First-principles data

crystal, space group, case, method, remark, surface formation energy [J m-2]
KCu2Se2, I4/mmm, (103) surface, r2SCAN+rVV10, -, 0.42
cubic thallium antimonide (TlSb), "Fm-3m, #225", (211) face, r2SCAN meta-GGA, perhaps lowered by a distortion, 0.25
orthorhombic ScIrAl, "Cmcm, #63", (130) face, r2SCAN meta-GGA, -, 1.56
orthorhombic Mn2GeN3, "Cmc21, #36", (001) face, r2SCAN meta-GGA, -, 1.23